* surface step N<sub>2</sub>H<sub>4</sub>* + Cl* → NH<sub>2</sub>NH* + HCl* on an Mo(321) slab carrying 7.2 preadsorbed Cl atoms per nm², 1.11 nm² cell: r2SCAN+rVV10//rev-vdW-DF2 (remark: the same calculation in rev-vdW-DF2 missed its lab check on clean surfaces' barriers; the barrier may be too high, as the path starts above the reactants' lowest state; it binds differently on the clean surface; the clean surface's value is doubtful) energy of the transition state less that on the clean surface, both relative to the gas 0.52 eV
* oxygen diffusion along the CSL heterointerface of Mo(110) and N-terminated TaN(0001) in the WC structure, matched at 15:14 surface cells, rotated by 0.4°, TaN strained by 1.4% and -0.7%: r2SCAN (remark: this method missed its lab check; an idealized interface; metastable, as the host can rebuild around the defect) migration barrier of the interstitial O (along [-111]) 2.24 eV, migration barrier of the interstitial O (along [1-12]) 1.92 eV